Simulation summary

When an O atom (bonded to 5 In; to 4 In without the defect; 3.92 Å from the defect) at interstitial H (charge -1; as a hydroxyl; nearest metals In at 2.6 Å, In at 2.6 Å, In at 2.7 Å, Zn at 2.9 Å and In at 2.9 Å) in indium zinc oxide (amorphous, 5 In per 1 Zn) is calculated with r²SCAN (remark: not checked against measurements; a learned potential made the glass; it may ionize in a larger cell; metals trap two of the electrons, and in HSE06 such forms are almost never as stable as charge +1; includes a lasting rearrangement of the glass; without the cell's charged background, about 0.2 eV higher per unit of positive charge; with the core hole its sign may differ), the O 1s binding energy shift in the initial-state approximation, relative to the O mean in the pristine film is -0.07 eV and the O 1s binding energy shift in the initial-state approximation, relative to the same atom without the defect is 0.00 eV.
We ran rev-vdW-DF2 on substitutional Ru on the Ta site 0.9 Å below the N-terminated ε-TaN(10-11) surface (remark: this method missed its lab check on pure metals) and found that its substitution energy of Ru for Ta relative to bulk Ru and bulk Ta is 2.11 eV and its seg. energy (ref. like site at depth 3.3 Å, negative favors this site) is -0.88 eV.
We ran r2SCAN+rVV10 on an SnS-type monolayer of GeSe (at +2% strain along the armchair axis with the other axis held, in a form that is relaxed from a start with the two planes slid opposite ways, and the metals close together between the chalcogens, on the polar form's lattice) (remark: not checked against measurements; the gap closes away from the polar form, so it's sensitive to the k-mesh) and found that its ΔE vs. the polar structure is -52.47 meV per 4-atom cell.
We ran r2SCAN with half a core hole on an O atom (neighbours Ga at 1.86 Å (which has 4 O), Ga at 1.92 Å (5 O), In at 2.12 Å (5 O); 3.59 Å from the defect) at an O vacancy (charge 0; the missing O was bonded to 1 In and 2 Ga; nearest metals Ga at 1.5 Å, In at 1.8 Å, Ga at 2.3 Å, Ga at 3.2 Å and Ga at 3.4 Å) in indium gallium oxide (amorphous, 1 In per 5 Ga) (remark: such values missed their lab check; a learned potential made the glass) and found that its O K-edge NEXAFS onset shift referenced to the same atom without the defect is -0.31 eV and its O K-edge NEXAFS centroid shift referenced to the same atom without the defect is 0.30 eV.
We ran optB86b-vdW on a 4-layer stack of GaSe in AbbA BccB AbbA BaaB stacking (sites lettered from the bottom, anions in capitals) (remark: not checked against measurements) and found that its site-averaged electrostatic potential difference φ_2 − φ_1 (layers indexed bottom to top) is -13.3 mV, its site-averaged electrostatic potential difference φ_3 − φ_2 (layers indexed bottom to top) is 25.5 mV and its site-averaged electrostatic potential difference φ_4 − φ_3 (layers indexed bottom to top) is -12.2 mV.
When Ta on Si's site in 4H-SiC in P63mc (4H polytype, charge -1, spin 1, on the quasi-cubic site of Si, about C3v symmetry, nucleus: C with 3 Si at 1.83 to 1.84 Å and 1 Ta at 2.07 Å, 2.07 Å from the atom with the most spin, mean of 3 alike) is calculated with DD-PBE0 on HSE06 geometries (remark: rough, as it's sensitive to the k-mesh), the A_iso(¹³C) is -4.90 MHz and the anisotropic ¹³C HFC A_aniso (A∥ = A_iso + 2A_aniso) is 1.27 MHz.
When the reaction O-H* + O-AlMe2* → (O)2AlMe* + CH4 (later ligand exchange; following O-H* + AlMe3 → O-AlMe2* + CH4; the grafted Al is bonded to one O and one OH of the surface) on hydroxylated h-La2O3(0001) with 10.0 OH/nm² (surface cell area 1.20 nm²) is calculated with r2SCAN+rVV10 (remark: may be largely strain; other bonds change too), the Al-O bond length of the newly formed bond in the product is 1.82 Å.
We ran r²SCAN on an O atom (bonded to 3 Ga; 2.77 Å from the defect) at an O vacancy (charge +2; the missing O was bonded to 3 Ga; nearest metals Ga at 2.0 Å, Ga at 2.2 Å, Ga at 2.6 Å, Ga at 3.1 Å and Ga at 3.4 Å) in amorphous Ga2O3 (remark: not checked against measurements; a learned potential made the glass; without the cell's charged background, about 0.2 eV higher per unit of positive charge; with the core hole its sign may differ) and found that its O 1s binding energy shift in the initial-state approximation, relative to the O mean in the pristine film is 0.55 eV and its O 1s binding energy shift in the initial-state approximation, relative to the same atom without the defect is 0.17 eV.
We ran TASK on gallium on the silicon site near the interface of Si3N4 on polar-face GaN (2.8 Å into the amorphous Si3N4 from interface 2, the N face, (000-1), of GaN against Si3N4, at a site bonded to 4 N) (remark: one site in one model; the glass itself may hold the carrier; the same calculation in HSE06 missed its lab check) and found that its E_t − E_v (0/-1), GaN is 0.51 eV.
We ran rev-vdW-DF2 on the band of the C-H stretch of CH3 bonded to C (the lower in wavenumber of 2 such; one mode per cell) at the reacting site before the step Et* → CH2=CH2* + H* (earlier: Et is adsorbed alone) on bare Mo(110) (1.1 nm² cell) and found that its ⟨d⟩ of the stretching bonds is 1.165 Å.
We ran r2SCAN ΔSCF on r2SCAN+rVV10 geometries on an O atom (in C4H10AlO4; bonded to 2 O) of the adsorbed product of the step O-AlMe(OiPr)* + O3 → O-Al(OiPr)(OOOMe)* (earlier: AlMe2(OiPr) monomer binds at O-H and loses Me as CH4) on hydroxylated α-Al2O3(0001), with 15.3 bridging OH per nm² (coverage 0.73 per nm²) (remark: not checked against measurements; the product may have lower forms) and found that its initial-state part of the O 1s shift (relative to O bonded to 2 O in gaseous O3) is -6.21 eV.
When the interstitial-interstitial C–O complex in hexagonal ruthenium in No. 194 (periodic simulation cell of 96 sites) is calculated with r²SCAN (remark: not checked against measurements; may not be converged with the cell's size), the E_b of the most stable configuration found (E_b > 0 for attraction) is 0.021 eV.
We ran r²SCAN on tetragonal tantalum trialuminide in No. 139 (D0₂₂, (110)[1-11] shear, other stress components relaxed) (remark: past the first instability in r2SCAN) and found that its frequency of the softest non-translational phonon mode in a small supercell under 21% shear strain (negative values denote imaginary modes) is -1.39 THz.
We ran detailed balance with unit sticking on r2SCAN+rVV10//rev-vdW-DF2 on NH3/D0_23-ZrAl3(110) (Al-terminated) (remark: the same calculation in rev-vdW-DF2 missed its lab check on binding energies) and found that its log10(k_d/s⁻¹) for desorption at 200 °C is 5.0, its log10(k_d/s⁻¹) for desorption at 300 °C is 6.7 and its log10(k_d/s⁻¹) for desorption at 400 °C is 7.8.
We ran rev-vdW-DF2 on r2SCAN+rVV10 geometries on the reaction Al-N + HCl → Al-Cl + H-N of one molecule with one Al-N bond in a-Al3O3N (mean value for 3 representative bonds) (remark: the same calculation in r2SCAN+rVV10 missed its lab check on reaction energies; a learned potential made the glass; the search is unsure in glasses with a metal; many such bonds gave no path; at some sites the attacked bond doesn't fully break; at some sites it includes a lasting rearrangement of the glass) and found that its ΔE_r with respect to the isolated gas molecule and the empty glass host (exothermic if < 0) is 2.32 eV.
We ran r²SCAN on a freestanding 1.27 nm (10-10) film of hexagonal titanium in No. 194 (10 atomic layers thick, outermost Ti layer on each side 0.85 Å from the subsurface layer before relaxation) (remark: magnetic here, unlike the bulk, perhaps spuriously; functionals differ widely on its moments) and found that its g(E_F), electronic density of states per atom at the Fermi level is 0.818 states/(eV atom).
When the recoil ejection of AlF from the surface of initially bare Al(110), then modified (added F: 1.1 per nm²) (kick along the outward normal to the group AlF as a whole, which has 7 Al-Al bonds to the surface and whose Al lies 1.68 Å below the highest atom, 0.90 nm² cell at 0 K, one trajectory after a recoil of 2.492 eV) is calculated with r2SCAN molecular dynamics, the restoring force on AlF at 16.52 fs is 1.11 eV/Å, the restoring force on AlF at 35.39 fs is 1.20 eV/Å, the restoring force on AlF at 58.28 fs is 0.93 eV/Å, the restoring force on AlF at 84.43 fs is 0.66 eV/Å and the restoring force on AlF at 120.39 fs is 0.40 eV/Å.
We ran rev-vdW-DF2 on a 2-atom Ag cluster on β-Si3N4(10-10) with 4.5 NH2 and 4.5 NH per nm² (lowest form found, unreacted with the surface) (remark: the same calculation in r2SCAN+rVV10 missed its lab check; may include a change of the surface itself) and found that its energy per atom to break the cluster up completely into isolated adatoms on the surface is 1.09 eV, its energy to remove one atom from the cluster as an isolated adatom is 2.18 eV, its excess energy per atom relative to the bulk metal is 1.13 eV and its cohesive energy per atom of the adsorbed cluster, including its bonding to the surface, vs. free atoms (positive = bound) is 1.63 eV.
When a C atom (in C8H21N2Si; bonded to 3 H and C, and to Cu of the surface) of reacted SiH2(NHtBu)2 (split into C8H21N2Si (on Cu and O) and OH (with O from the slab, with no bond to the surface)) on bare Cu2O(111) (coverage 0.81 per nm²) is calculated with r2SCAN on r2SCAN+rVV10 geometries (remark: another termination may be more stable; the surface is metastable, as it has a lower form; includes a rearrangement of the slab; other products may be lower), the net Bader charge of the carbon atom in the ground state is -0.08 e, the final-state Bader charge of C, including the core-hole charge is -1.11 e and the Bader electrons gained by the adsorbate upon core-hole creation (overestimates the charge transfer) is 0.23.
We ran r²SCAN on S on Cu sites at the Σ9 (221)[1-10] STGB in fcc Cu (0.39 nm² of GB area per S atom, stretched perpendicular to the GB plane at 0 K, in-plane lattice parameters fixed, bicrystal of 80 sites, 5.1 Å minimum width, GBs 12 Å apart, strain measured from the undoped bicrystal length, tension taken as positive) and found that its normal traction at 18% strain is 10.8 GPa.
When the fourth transition state in the aqueous cleavage of the Ge-O bond of GeF3-OSiH3 (a cluster model of SiGe's oxide) by acid hydrolysis with H3O⁺ (3 further explicit waters, etchant at 1 mol/L, associative path; at this point: H transfer) is calculated with ωB97M-V/SMD//B3LYP-D4, the WBI of the Ge–O bond to the leaving group is 0.43, the IAO net charge q(Ge) of the central atom is 1.85 e and the IAO charge on the leaving O is -0.81 e.
We ran HSE06 on a Cr(Ga) center in zinc-blende gallium arsenide (lowest-energy configuration for each charge state) (remark: a charge isn't stable at this strain) and found that its ε(+1/0) − E_VBM at -2% (001) biaxial strain, lowest-energy orientation is -0.083 eV and its ε(+1/0) − E_VBM at +2% (001) biaxial strain, lowest-energy orientation is -0.089 eV.
When S on O's site near the interface of amorphous SiO2 on monolayer MoS2 (3.2 Å into the amorphous SiO2 from interface 2, at a site bonded to 2 Si) is calculated with TASK (remark: one site in one model; shallow levels aren't counted), the charge state stable throughout the bandgap of single-layer MoS2 is 0.00 e.
When a nearest-neighbor Zn(Ga)–V(Ga) pair in monoclinic IGZO in No. 10 (ordered cation arrangement, net magnetization 0 μB (q = -2), 1 μB (q = -3), local-minimum rather than ground-state structure for q = -2) is calculated with HISS (remark: one charge is never the lowest (negative U); may be a broken-symmetry spin state; a lower electronic state was found; the pair isn't bound at some charges; the carrier changes its orbital on the way; such barriers missed their lab check, and real ones can be far lower), the Marcus-theory energy barrier to hole capture, initial charge -3 is 0.11 eV.